DFT results

When interstitial carbon near the interfaces of SiO2 on the polar basal faces of 4H-SiC (3.3 Å into the amorphous SiO2 from interface 1, the Si face, (0001), of 4H-SiC against SiO2, bonded to 1 O + 1 Si at charge +2, bonded to 1 O + 2 Si at charge -2) is calculated with HISS (remark: one site in one model; one charge is only metastable; includes a wider rearrangement of the stack; the same calculation in HSE06 missed its lab check), the thermodynamic transition level ε(-1/-2) relative to the 4H-SiC valence band maximum is 4.47 eV.